First-principles data

We ran DFT-HSE06 on interstitial copper in diamond cubic Si (charge +1) and found that its distance between Cu and its 4 nearest Si neighbours is 2.43 Å, its Cu–Si bond-stretching force constant (4 nearest Si neighbours) is 3.1 eV/Å², its distance from Cu to each of its 5th through 10th closest Si neighbors is 2.74 Å and its Cu–Si stretching force constant for the 5th to 10th nearest Si atoms is 0.8 eV/Å².

We ran DFT-r2SCAN on B solute at the Σ9(114)[1-10] STGB in bcc W (most stable interstitial site, one solute atom per 0.85 nm²) (remark: this method missed its lab check) and found that its segregation energy from interstitial solution in bulk tungsten (negative when the solute is bound) is -4.23 eV.

When the single Shockley stacking fault (1SSF) (4,2) on the (0001) plane of C1 Si1 (P63mc) (6H polytype, Zhdanov numbers counted towards the Si face, under 2% tensile biaxial strain in the plane, repeated every 45 Å) is calculated with HSE06 on r2SCAN geometries (remark: not checked against measurements; a shift away from the gap comes only from the repetition), the calculated bandgap narrowing is 0.220 eV, the valence band edge shift with respect to the perfect crystal is -0.008 eV and the conduction band minimum relative to that of the pristine bulk is -0.228 eV.

When decomposition of adsorbed Al(C2H5)I2 to adsorbed AlI2 and adsorbed C2H5 on Al-terminated θ-CuAl2(001) is calculated with rev-vdW-DF2 (remark: this method missed its lab check), the activation energy from the adsorbed reactant is 0.68 eV and the Ea,app (from the gas-phase reactant) is -1.32 eV.

We ran transition-state theory on r2SCAN+rVV10 on the reaction [C6H6N]* + GaMe3 → Me* + [C6H6N]GaMe2 (GaMe3 = trimethylgallium) at a full inhibitor layer of aniline (bound by aniline + OH* → C6H6N* + H2O; 4.5 per nm²), less one molecule per cell, on amorphous Al2O3 surface bearing 7.2 OH groups per nm² (1.11 nm² cell, gas at 10 Pa) (remark: not checked against measurements; an unconfirmed saddle; one patch of a glass that a learned potential made; the slab has a lower form; with estimated vibrations) and found that its log10 of the prefactor of the reaction from the adsorbed state in s⁻¹ at 250 °C is 8.6 and its log10[k(250 °C)/s⁻¹] for the adsorbed precursor state reacting is -3.5.

When the reaction N-H* + HfCp2Cl2 → N-Hf(C5H5)2Cl* + HCl (HfCp2Cl2 = dichlorobis(cyclopentadienyl)hafnium) on a-Si3N4 slab terminated by NH2 (4.3 nm⁻²) and NH (4.3 nm⁻²) (1.16 nm² cell, gas at 10 Pa) is calculated with transition-state theory on ωB97M-V//r2SCAN+rVV10 (remark: r2SCAN+rVV10 missed its lab check on sticking probabilities; its edge-sharing tetrahedra may be unusually reactive; one patch of a glass that a learned potential made; the adsorbed by-product has given its proton to another atom; the slab has a lower form), the log10 of the reverse rate constant in s⁻¹ at 250 °C is 6.1.

When the 14 Ga atoms in amorphous In-Ga-Zn oxide (In:Ga:Zn = 2:1:2) (defect-free, quenched sample 1) is calculated with DFT-r2SCAN (remark: not checked against measurements; a learned potential made the glass), the rms deviation of per-atom initial-state Ga 1s shifts from their mean is 0.21 eV, the minimum initial-state Ga 1s binding energy shift relative to the mean is -0.30 eV and the ΔBE_max(Ga 1s) (initial-state approximation, referenced to the site average) is 0.35 eV.

When an O atom (in C2H2F3O2; bonded to C, and to Si of the surface) of reacted CF3COOH (turned into C2H2F3O2 (with H from the slab, on Si)) on Si0.5Ge0.5(100)-(2×1), with one H on each dimer atom (coverage 0.82 per nm²) is calculated with HSE06 ΔSCF on r2SCAN+rVV10 geometries (remark: one random arrangement of the alloy; other products may be lower), the O 1s core-level binding energy (CLBE, from the surface's pre-adsorption vacuum level, aligned to one measured peak) is 536.82 eV.